crystal & symmetry & system & functional & remark & result \\
\hline
TiAgAl2 & P4mm & (110) surface, 6.3 Å film & r2SCAN+SOC & - & mean density of states in a window of roughly ±0.2 eV centred on E$_{F}$ 0.612 states/eV per atom \\
RbLiH2Br2Cl2 & C2 & - & AM05 & - & mean atomic volume 27 Å3/atom \\
Ni$_{7}$PdFe$_{4}$ & No. 2 & - & EAM (force field) & - & minimum optical phonon frequency ω$_{min}$ at the Γ point (imaginary modes negative) 94.48 cm⁻¹ \\
Mn$_{4}$VHf & No. 216 & - & r²SCAN & doubtful & mean density of states in a window of roughly ±0.4 eV centred on E$_{F}$ 0.787 states/eV per atom; degree of spin polarisation around E$_{F}$ 27.58 %; maximum site-projected spin moment 2.326 μB \\
MnCr$_{5}$Ta$_{6}$ & No. 71 & (001) facet, 6.5-Å-thick slab & HISS & doubtful: it includes the strain energy of another functional's geometry & E$_{surf}$ 1.5 J/m^2 \\
GaIrRuV & No. 216 & (110) facet, 8.5-Å-thick slab & BEEF-vdW & doubtful: it includes the strain energy of another functional's geometry & E$_{surf}$ 1.8 J/m^2 \\
Bi$_{2}$MgSr$_{2}$ & No. 36 & (110) facet, 4.7-Å-thick slab & optB88-vdW & - & EA 2.3 eV \\
A15 IrNb$_{3}$ & - & Sb substitutional on Ir (SbIr), 1 of 8 replaced & r²SCAN & - & substitutional energy 1.2 eV \\